Simulation summary

Compound & System & Method & Remark & Thermodynamic transition level ε(+3/+1) relative to the 4H-SiC valence band maximum [eV] & Thermodynamic transition level ε(+2/+1) relative to the 4H-SiC valence band maximum [eV] \\
\hline
O vacancy with added H near the interface of SiO$_2$ on the polar faces of 4H-SiC & 3.1 Å into the amorphous SiO$_2$ from interface 1, the Si face (0001) of 4H-SiC against SiO$_2$ & TASK & one site in one model; one charge is only metastable; the passivant doesn't stay bonded at the defect; the same calculation in HSE06 missed its lab check & -0.86 & -1.96 \\